First-principles data

amorphous GaZnO_x (Ga/Zn = 1/5), Zn atom (bonded to 4 O at 1.88 to 2.12 Å), sample 2, generated by quenching, no defect introduced by HSE06 on r2SCAN geometries (remark: such values missed their lab check; a learned potential made the glass; the sign means little, as η is near 1) → electric quadrupole interaction constant C_Q(⁶⁷Zn) -33.3 MHz
InGaZnO4 in the amorphous phase, Zn atom (neighbours O at 1.88, 1.92, 2.06 and 2.08 Å; nearest metal Zn at 3.03 Å; 2.51 Å from the defect) at interstitial H (charge +1; as a hydroxyl; nearest metals Zn at 2.5 Å, Ga at 2.5 Å, In at 2.6 Å, In at 3.4 Å and In at 3.4 Å) by HSE06 on r2SCAN geometries (remark: such values missed their lab check; a learned potential made the glass) → electric quadrupole interaction constant C_Q(⁶⁷Zn) -31.1 MHz, quadrupole asymmetry parameter η 0.53